| compound | system | functional | remark | result |
|---|---|---|---|---|
| adsorbate-free Ru (0001) facet | C atom (bonded to H, 2 C and Ru; one of 4 alike) of intact adsorbed tricarbonyl(1,3-cyclohexadiene)ruthenium, adsorbed at a surface density of 0.99 × 10¹⁴ per cm² | r²SCAN ΔSCF on r²SCAN+rVV10 geometries | not checked against measurements; at best metastable, as a reacted form is lower; a charge-transfer final state, so the main line may lie higher | core-level C 1s binding-energy shift (relative to C bonded to H, 2 C and Ru in gaseous Ru(chd)(CO)3, 1.43, 1.51 and 2.22 Å from its heavy neighbours, after adding the adsorbate-free surface's work function) -1.16 eV; final-state (screening) part of the C 1s shift (relative to C bonded to H, 2 C and Ru in gaseous Ru(chd)(CO)3, 1.43, 1.51 and 2.22 Å from its heavy neighbours, after adding the adsorbate-free surface's work function) -2.02 eV |
| Si(100)-p(2×2) (clean, buckled dimers) | C atom (bonded to 2 H, C and Ga; C-C 1.52 Å, C-Ga 2.04 Å) of intact adsorbed GaEt3, adsorbed at a surface density of 0.85 × 10¹⁴ per cm² | r²SCAN ΔSCF on r²SCAN+rVV10 geometries | not checked against measurements; at best metastable, as a reacted form is lower | core-level C 1s binding-energy shift (relative to C bonded to 2 H, C and Ga in gaseous GaEt3) -1.37 eV; initial-state part of the C 1s shift (relative to C bonded to 2 H, C and Ga in gaseous GaEt3) 0.92 eV; final-state (screening) part of the C 1s shift (relative to C bonded to 2 H, C and Ga in gaseous GaEt3) -2.29 eV |
| hydroxylated m-HfO2(-111) with terminal and bridging OH coverages of 2.3 and 2.3 nm⁻² | C atom (bonded to 3 H and O) of intact adsorbed SiMe3(OMe), adsorbed at a surface density of 0.76 × 10¹⁴ per cm² | PBEsol ΔSCF on r²SCAN+rVV10 geometries | not checked against measurements; at best metastable, as a reacted form is lower | core-level C 1s binding-energy shift (relative to C bonded to 3 H and O in gaseous SiMe3(OMe)) -0.36 eV |
| bare, unpassivated (110) RuAl | C atom (in C12H13Ru; bonded to H, 2 C and Ru, and to Ru of the surface) of reacted (benzene)(1,3-cyclohexadiene)ruthenium (split into C12H13Ru (on Al and Ru) and H (on Ru)), adsorbed at a surface density of 1.00 × 10¹⁴ per cm² | RPBE ΔSCF on r²SCAN+rVV10 geometries | not checked against measurements; other products may be lower | core-level C 1s binding-energy shift (relative to C bonded to H, 2 C and Ru in gaseous Ru(C6H6)(chd), 1.42, 1.43 and 2.13 Å from its heavy neighbours, after adding the adsorbate-free surface's work function) -0.40 eV |
| clean C54-TiSi2(001) | C atom (bonded to 3 H and Si; one of 3 alike) of intact adsorbed SiMe3Cl, adsorbed at a surface density of 0.64 × 10¹⁴ per cm² | r²SCAN ΔSCF on r²SCAN+rVV10 geometries | not checked against measurements; the thin slab distorts; the surface is metastable, as it has a lower form; at best metastable, as a reacted form is lower; a charge-transfer final state, so the main line may lie higher | binding-energy shift ΔEB of the C 1s level from that of C bound to 3 H and Si in gaseous (CH3)3SiCl after addition of the adsorbate-free surface's work function φ -0.37 eV; final-state (screening) part of the C 1s shift (relative to C bonded to 3 H and Si in gaseous SiMe3Cl, after adding the adsorbate-free surface's work function) -1.26 eV |
| hydroxylated α-cristobalite SiO2(101) (single silanols, 4.9 OH/nm²) | C atom (in C2H6Si; bonded to 3 H and Si; one of 2 alike) of the adsorbed product of the step O-SiMe2(NMe2)* + H → O-SiMe2* + HNMe2 (earlier: SiMe2(NMe2)2 binds at O-H and loses NMe2 as HNMe2), adsorbed at a surface density of 0.61 × 10¹⁴ per cm² | HSE06 ΔSCF on r²SCAN+rVV10 geometries | not checked against measurements; the product may have lower forms | ΔBE(C 1s) relative to C bonded to 3 H and 1 Si in Me2Si(NMe2)2(g) 0.43 eV |
| adsorbate-free W (110) facet | C atom (in C5MoO5; bonded to O and Mo; one of 3 alike) of reacted Mo(CO)6 (split into C5MoO5 (on W) and CO (on W)), adsorbed at a surface density of 0.88 × 10¹⁴ per cm² | PBEsol ΔSCF on r²SCAN+rVV10 geometries | not checked against measurements; other products may be lower | C 1s core-level shift (work function of the adsorbate-free surface added) with respect to C bound to O and Mo in gaseous molybdenum hexacarbonyl -2.55 eV |
| adsorbate-free Mo (110) facet | C atom (in C10H14CuO4; bonded to O and 2 C, and to 2 Mo of the surface) of the adsorbed product of the step Cu(acac)2 → Cu(acac)* + acac*, adsorbed at a surface density of 0.89 × 10¹⁴ per cm² | r²SCAN ΔSCF on r²SCAN+rVV10 geometries | not checked against measurements; the product may have lower forms | carbon 1s core-electron binding energy shift (ΔCEBE) from C bonded to 4 H in gaseous CH4, after addition of the work function of the surface without adsorbate -0.70 eV; initial-state contribution to ΔCEBE(C 1s) w.r.t. C bonded to 4 H in an isolated CH4 molecule, with the work function φ of the adsorbate-free slab added 3.65 eV; final-state (FS) term of the C 1s CLS (ref. C bound to 4 H in CH4 gas, adsorbate-free surface WF added) -4.35 eV |